Calculated properties

[DFT-LDA] HfGeO4 (P-421m), (100) surface, 11.6 Å film: ionization energy = 7.6 eV
[HLE17] lithium phosphide LiP (P2_1/c), (010) surface plane, 4.9 Å film: ionization energy = 5.0 eV
[HSE06 hybrid DFT] FInS4Sb2, Ge incorporated on the Sb sublattice (Ge(Sb)) (5-fold site) in a sheet, 1 in 8 (remark: doubtful): ionization energy = 5.9 eV
[DFT-LDA] TiHf2S6 (P-31m), sheet, 1 layer: ionization energy = 6.4 eV
[DFT (PBEsol)] barium tantalum oxide BaTa2O6 (P-31m), (11-20) surface plane, 10.7 Å film: ionization energy = 7.1 eV
[DFT (PBEsol)] Cd6SSe4Te (C2), (100) surface plane, 19.4 Å film: ionization energy = 5.6 eV
[optB86b-vdW] RuSeTe (P2_1/c), (010) surface plane, 12.3 Å film: ionization energy = 4.9 eV
[DFT (PBEsol)] strontium oxide SrO3 (Aea2), (010) surface plane, 12.9 Å film: ionization energy = 4.5 eV